| compound | space group | case | functional | remark | result |
|---|---|---|---|---|---|
| zirconium disilicide (ZrSi2) | Cmcm | Na diffusion via vacancies, replacing Si, paired with a vacancy on the Si sublattice, axis lengths c < a < b | DFT (r2SCAN) | not checked against measurements | E_b(solute–vacancy), with E_b > 0 for attraction -0.13 eV |
| F⁻-induced cleavage of the Si-C bond of SiF3-CH2OH in water (cluster model of an as-deposited or plasma-treated low-k film) | - | 1 M etchant, 3 more waters treated explicitly, associative channel | r²SCAN-D4/SMD//B3LYP-D4 | this method missed its lab check | relative Gibbs energy of the pre-reactive complex (25 °C, separated reactants as zero) 20.2 kJ/mol; relative Gibbs energy of intermediate 1 (adduct, 25 °C, separated reactants = 0) -32.9 kJ/mol; Gibbs free energy of TS2 (Si–O bond formation) relative to the separated reactants at 25 °C -8.3 kJ/mol; ΔG of the second intermediate vs. separated reactants (adduct, 25 °C) -13.6 kJ/mol; TS3 ΔG relative to infinitely separated reactants, Si-C cleavage and H transfer, 25 °C 76.6 kJ/mol; ΔG of the product complex vs. separated reactants (25 °C) -143.4 kJ/mol |
| aluminum arsenide (AlAs) | - | Ni(Al), ground-state configuration in each charge state | hybrid DFT (HSE06) | not checked against measurements | Ω_rel for q = -2 with E_F at the valence-band maximum -1.5 Å3; relaxation volume at charge -2, Fermi level at the bottom of the conduction band 5.4 Å3; dE_f/dε_∥ ((001) biaxial strain, tension positive, charge state -2, E_F = E_VBM) 7 meV/%; strain derivative of the defect formation energy for uniaxial stress along [110] (tensile strain positive), charge state -2, E_F at the VBM, minimum over defect orientations -4 meV/%; upper limit over orientations of the formation energy vs. tensile strain slope, uniaxial stress along [110], charge -2, Fermi energy at the valence band edge 11 meV/% |
| Ga3AlP4 | P-43m | Na(Ga), ordered alloy | DFT (r2SCAN) | - | Bader charge of the Na atom in charge state +1 0.79 e; Bader charge of the Na atom in charge state 0 0.79 e; Bader charge of the Na atom in charge state -2 0.78 e |
| the reaction CF3CO* → CCF3* + O* on Ir(111) precovered with 5.8 O per nm² | - | 1.03 nm² cell | r²SCAN+rVV10//rev-vdW-DF2 | the same calculation in rev-vdW-DF2 missed its lab check on clean surfaces' barriers; the barrier may be too high, as the path starts above the reactants' lowest state | reaction barrier measured from the adsorbed reactant 1.96 eV; reverse barrier referenced to the products adsorbed separately 1.86 eV; ΔE_TS relative to the clean surface (gas-phase reference for both) 0.76 eV |
| oxidation of SiHF2-SiH3 (a cluster analogue of silicon) at its Si-Si linkage by H2O2 plus NH3 in aqueous media | - | 3 extra waters included explicitly, relative to the preassociated etchant at 1 M, multistep oxidation path | DLPNO-CCSD(T)/CBS//B3LYP-D4 plus ωB97M-V/SMD solvation | this method missed its lab check | relative Gibbs energy of the pre-reactive complex (25 °C, separated reactants as zero) 29.7 kJ/mol; ΔG‡(TS1) vs. separated reactants (Si–O formation + H transfer, 25 °C) 38.0 kJ/mol; ΔG of the adduct intermediate with respect to the separate reactants at 25 °C -7.6 kJ/mol; G_rel of TS2 (Si–O formation + Si–Si scission + O–O scission + H transfer, 25 °C, zero at isolated reactants) 12.4 kJ/mol; ΔG of the product complex vs. separated reactants (25 °C) -570.7 kJ/mol |
| vtms adsorbed on Al/Cu-terminated η2-CuAl(001) (axes b < c < a) | - | vtms: vinyltrimethylsilane, SiC5H12 | rev-vdW-DF2 | - | vibrational zero-point energy change accompanying adsorption -0.01 eV; net Bader charge of the adsorbate -1.35 e; adsorption-induced work function change at a coverage of one adsorbate per 1.23 nm² 0.17 eV; ω_max of the adsorbate (harmonic) 3012 cm^-1 |
| 3C-silicon carbide | - | Rh(Si), 3C polytype, charge -1, spin 1, about Cs symmetry, nucleus: C with 4 Si at 1.88 to 1.90 Å, 4.76 Å from the atom with the most spin, mean of 4 alike, the higher in isotropic coupling's size of 2 such | DD-PBE0 on HSE06 geometries | the ground state is unsure | ¹³C isotropic hyperfine parameter a_iso 7.50 MHz; anisotropic ¹³C HFC A_aniso (A∥ = A_iso + 2A_aniso) 0.42 MHz; net spin within the atom's Voronoi cell 0.009 electrons |
| clean (100)-oriented TiN surface | - | surface N atom (bonded to 5 Ti, and to C of the adsorbate; 0.1 Å below the adsorbate-free surface's top heavy atom) beside intact adsorbed CF, areal coverage of 0.86 per square nanometer | r²SCAN+rVV10 | at best metastable, as a reacted form is lower | shortest N–Ti bond 2.07 Å; N-Ti bond length (max) 2.21 Å; N(surface)-C(adsorbate) bond distance 1.38 Å |
| intermediate of the gas-phase reaction Ru(C2H5)Cp(CO)2 + Si(NH2)(OSiH3)3 → Ru(NHSi(OSiH3)3)Cp(CO)2 + C2H6 | - | singlet, in which the incoming O or N is bound to a CO's carbon; second reactant: a molecular model of an amino group on oxide; surface modeled: silicon oxynitride | ωB97M-V//ωB97X-D3(BJ) | not checked against measurements | ΔH(298 K) relative to separated reactants 35.8 kJ/mol |
| AlN(0001) with 75% OH and 25% H2O on the top-layer Al sites | - | Br atom (no bond to the surface; accepting 3 H bonds from O) of reacted HBr (split into Br (with no bond to the surface) and H (on O)), areal coverage of 1.00 per square nanometer | r²SCAN ΔSCF on r²SCAN+rVV10 geometries | not checked against measurements; the slab has an unscreened polarization field; the surface is metastable, as it has a lower form; other products may be lower | E_B(Br 3d5/2) − E_B(Br 3d5/2, Br bonded to H in HBr gas) -4.63 eV; initial-state component of the Br 3d5/2 binding energy shift with respect to Br bound to H in gaseous HBr -2.61 eV; final-state term of ΔBE(Br 3d5/2) vs. gas-phase HBr (reference Br bonded to H) -2.02 eV |
| monoclinic zirconia | - | Fe(Zr), charge -2, spin 2, about C1 symmetry, nucleus: Zr with 7 O at 1.96 to 2.34 Å, 3.87 Å from the atom with the most spin | DD-PBE0 on HSE06 geometries | hardly checked against measurements for such a metal; the isotropic part is numerically unsure by about 3 MHz; the isotropic part lacks core polarization | ⁹¹Zr isotropic hyperfine coupling constant -1.73 MHz |
| H_i near a-SiO2 on β-Ga2O3(010) | - | depth of 3.4 Å in amorphous SiO2 from interface 1, 1 O neighbor(s) in charge state +1, 1 Si neighbor(s) in charge state -1 | HISS | one site in one model; its depth differs with its charge; the same calculation in HSE06 missed its lab check | effective U for charge state 0 -3.13 eV |
| initially bare Mo(110), then modified (added F: 4.8 per nm²) | - | recoil ejection of MoF2 from the surface, kick along the outward normal to the group MoF2 as a whole with ligands that it shared with its neighbours, which has 10 Mo-Mo and 4 F-Mo bonds to the surface and whose Mo lies 1.37 Å below the highest atom, 0.84 nm² cell at 0 K, one trajectory after a recoil of 10.04 eV | r²SCAN molecular dynamics | - | sphere-integrated magnetic moment on the MoF2 fragment after 14.84 fs 0.00 μ_B; sphere-integrated magnetic moment on the MoF2 fragment after 30.23 fs 1.89 μ_B; sphere-integrated magnetic moment on the MoF2 fragment after 50.04 fs 2.55 μ_B; sphere-integrated magnetic moment on the MoF2 fragment after 69.48 fs 2.88 μ_B; sphere-integrated magnetic moment on the MoF2 fragment after 95.64 fs 3.02 μ_B; sphere-integrated magnetic moment on the MoF2 fragment after 125.06 fs 3.07 μ_B |
| fourth transition state in the aqueous cleavage of the Si-O bond of Si(NH2)2(OH)-OSiH3 (a cluster model of silicon oxynitride) by HF with H3PO4 | - | 3 further explicit waters, etchant at 1 mol/L, its parts already together, associative path; at this point: H transfer | ωB97M-V/SMD//B3LYP-D4 | - | Wiberg bond index of the Si–O bond to the leaving group 0.53; IAO-derived charge of the silicon center 1.84 e; q_IAO(leaving O) -1.00 e |
| interstitial Li atom in the vicinity of the a-HfO2/a-In3GaZn2O8 interface | - | 0.3 Å into the amorphous In3GaZn2O8 from interface 2, bonded to 4 O + 1 Zn at charge +1 | DFT (r2SCAN) | one site in one model; shallow levels aren't counted | charge state stable throughout the band gap of amorphous In3GaZn2O8 1 e |
| In-Ga-O in the amorphous phase (In:Ga at. ratio 2:1) | - | O atom (bonded to 3 In and 1 Ga; 3.01 Å from the defect) at an O vacancy (charge +2; the missing O was bonded to 1 In and 2 Ga; nearest metals Ga at 2.1 Å, In at 2.2 Å, Ga at 2.6 Å, Ga at 2.8 Å and In at 3.6 Å) | DFT (r2SCAN) | not checked against measurements; a learned potential made the glass; includes a lasting rearrangement of the glass; without the cell's charged background, about 0.2 eV higher per unit of positive charge; with the core hole its sign may differ | initial-state O 1s core-level shift (CLS) from the mean O binding energy in the defect-free film 0.48 eV; O 1s binding energy shift in the initial-state approximation, relative to the same atom without the defect 0.19 eV |
| HCl(ads) → Cl(ads) + H(ads) on Al/Rh-terminated RhAl(110) with a preadsorbed Cl coverage of 6.9 nm⁻² | - | simulation cell of 1.01 nm² in the surface plane | harmonic transition-state theory on rev-vdW-DF2 | this method missed its lab check on clean surfaces' barriers; any barrier to entering the layer is left out | log10 γ (reaction probability per gas-phase collision with the surface, no blocking by the layer, 300 °C) -1.6 |
| diamond-cubic Ge | Fd-3m | Al on Ge's site next to S on Ge's site, net spin 1 μB at charge 0 and 0 μB at charge -1 | DFT (r2SCAN) | it has rearranged away from the named sites; one charge would lose its carrier to a band; depends on the cell's size; one vibration describes it poorly; such barriers missed their lab check, and real ones can be far lower | classical barrier for electron capture at charge state 0 (configuration-coordinate diagram) 0.18 eV |
| C on Si's site near the interface of SiO2 on 4H-SiC(1-100) | - | 5.8 Å into the amorphous SiO2 from interface 1, at a site bonded to 4 O | HISS | one site in one model; one charge is only metastable; includes a wider rearrangement of the stack; not converged with the cell's size; its depth differs with its charge; the same calculation in HSE06 missed its lab check | position of the 0/-1 charge transition level relative to the valence-band maximum of 4H-SiC 4.27 eV |
| bilayer of GaSe-type Ga2SSe (S-Ga-Ga-Se from the bottom) in AbbA CaaC stacking | - | stacking written from the bottom layer up, anion sites capitalized | optB86b-vdW | not checked against measurements; sensitive to the choice of valence shells | sliding energy measured from the AbbA BccB registry 3.23 meV per unit cell; vertical separation between the closest atomic planes of neighboring layers 3.189 Å |
| H/Si(100)-(2×1) (1 ML, one H per dimer atom) | - | surface Si atom (bonded to H and 2 Si; level with the adsorbate-free surface's top heavy atom) beside adsorbed atomic F, areal coverage of 0.85 per square nanometer | r²SCAN on r²SCAN+rVV10 geometries | a bond of the surface opens | Si Bader charge (ground state) 0.46 e; Bader atomic charge q(Si) in the core-hole final state, hole charge counted -0.55 e; ground-state spin moment on the silicon atom 0.25 μ_B; local spin magnetic moment on Si in the core-hole state 0.15 μ_B |
| the gas-phase ion-pair formation e⁻ + MoCl(NCMe)2 → Mo(NCMe)2⁺ (rearranged) + Cl⁻ + e⁻ | - | NCMe: acetonitrile | B2GP-PLYP-D3(BJ)//ωB97X-D3(BJ) | not checked against measurements | thermochemical onset at 0 K 6.60 eV |
| amorphous Al2O3 with 7.2 OH groups/nm² | - | C atom (bonded to 3 H and C; one of 6 alike) of intact adsorbed 2,2,6,6-tetramethyl-3,5-heptanedione (enol), areal coverage of 0.45 per square nanometer | r²SCAN on r²SCAN+rVV10 geometries | one small patch, and a learned potential made the glass; the surface is metastable, as it has a lower form | C Bader charge (ground state) -0.04 e; Bader atomic charge q(C) in the core-hole final state, hole charge counted -1.11 e; Bader electron gain ΔN of the adsorbate in response to core ionization (overestimates the transferred charge) 0.06; initial-state ΔBE(C 1s) range across like atoms (max − min) 0.54 eV |
| bare low-quartz SiO2(0001) closed by Si-O-Si bridges | - | band of the rock of CH3 bonded to N (the 3rd highest in wavenumber of 4 such; one mode per cell) at the reacting site after the step SiMe3(NMe2) → SiMe3* + NMe2*, lateral cell size 1.4 nm² | r²SCAN+rVV10 | such values missed their lab check in r2SCAN+rVV10; the product may have lower forms | harmonic wavenumber 1118 cm^-1; harmonic wavenumber ν̃ of the deuterated analogue (D instead of H) 855 cm^-1 |
| Zn on Hf's site near the interface of amorphous HfO2 on amorphous InGaZn4O7 | - | 1.0 Å into the amorphous HfO2 from interface 2, at a site bonded to 7 O | HISS | one site in one model; a metastable level in HSE06; involves a charge at which the stack's own anions bond to each other; the same calculation in HSE06 missed its lab check | defect level (0/-1) above E_V of a-InGaZn4O7 2.84 eV |
| cluster of 6 Pd atoms on Ag(111) | - | lowest-energy geometry found, no chemical reaction with the support | r²SCAN+rVV10 | this method missed its lab check; rests on an intact structure that is metastable against reacting with the surface | island binding energy per atom with respect to well-separated adatoms (> 0 if bound) 0.60 eV; dissociation energy for loss of one atom as an isolated adatom 0.85 eV; average binding energy per atom of the supported cluster, free-atom reference (positive = bound) 3.66 eV; fragmentation energy into adsorbed clusters of 4 and 2 atoms 1.23 eV; fragmentation energy into adsorbed clusters of 3 and 3 atoms 1.26 eV |
| In-Zn-O in the amorphous phase (In:Zn at. ratio 1:5) | - | O atom (bonded to 1 In and 2 Zn; 1.49 Å from the defect) at an O vacancy holding two H (charge +2; as one H on metal and a hydroxyl; the missing O was bonded to 2 In and 2 Zn; nearest metals Zn at 1.9 Å, Zn at 1.9 Å, In at 2.6 Å, In at 2.9 Å and Zn at 3.3 Å) | HSE06 on r²SCAN geometries | such values missed their lab check; a learned potential made the glass | ¹⁷O NMR quadrupolar coupling parameter C_Q 1.95 MHz |
| titanium trialuminide (TiAl3) | I4/mmm | Nb in solid solution, chemical potentials bounded by the elemental phases or spontaneous vacancy formation, competing compounds not considered | PBEsol on r²SCAN geometries | the same calculation in r2SCAN missed its lab check; this route is in doubt | equilibrium activation energy for diffusion by the Al vacancy mechanism, relative to its most stable site (Ti-rich limit) 3.17 eV; activation energy for Al-vacancy-mediated diffusion at equilibrium under Al-rich conditions, referenced to the most stable site 5.87 eV |
| CH3CH2I(a) → CH3CHI(a) + H(a) on the Ru(0001) surface with a preadsorbed oxygen density of 9.8 atoms/nm² | - | simulation cell of 1.02 nm² in the surface plane | r²SCAN+rVV10//rev-vdW-DF2 | the same calculation in rev-vdW-DF2 missed its lab check on clean surfaces' barriers; the layer rearranges into a higher form than its reference, and a lower one may exist; the clean surface's value is doubtful | ΔE_TS relative to the clean surface (gas-phase reference for both) 1.38 eV |
| β-gallium oxide | C2/m | Zn(Ga)–C(O) pair, charge 0, spin 1/2, on the Ga site with 4 O at a mean 1.84 Å and the O site with 3 Ga at a mean 1.87 Å, about C1 symmetry, nucleus: O with 1 C at 1.46 Å and 2 Ga at 2.00 Å, 1.46 Å from the atom with the most spin | hybrid DFT (HSE06) | - | isotropic ¹⁷O HFCC -8.27 MHz; ¹⁷O dipolar hyperfine coupling T (A∥ = a_iso + 2T) -11.0 MHz; quadrupolar coupling constant χ of oxygen-17 -7.02 MHz; EFG asymmetry parameter η 0.57; net spin within the atom's Voronoi cell 0.061 electrons; s-orbital spin population in the atom's PAW sphere 0.001 electrons |
| amorphous In-Ga-Zn-O (In:Ga:Zn = 2:1:2) | - | hydroxyl's O at interstitial H (charge +1) | LAK ΔSCF on r²SCAN geometries | a learned potential made the glass; without the cell's charged background, about 0.2 eV higher per unit of positive charge; some sites aren't minima in HSE06; some sites include a lasting rearrangement of the glass | mean O 1s binding energy of 28 sites minus that of all O atoms in the defect-free film 1.57 eV; E_b(O 1s, lowest of 28 sites) − E_b(O 1s, defect-free film mean) 0.90 eV; highest O 1s core-level shift among 28 sites, relative to the mean O 1s binding energy of the defect-free film 2.59 eV; ΔE_B(O 1s) relative to the O average in the defect-free film (mean of the 4 sites coordinated to 2 In) 1.25 eV; mean core-level binding-energy shift ΔE_B of O 1s (3 sites bonded to 2 In and 1 Ga, zero at the O average of the defect-free film) 1.42 eV; mean core-level binding-energy shift ΔE_B of O 1s (6 sites bonded to 2 In and 1 Zn, zero at the O average of the defect-free film) 1.43 eV |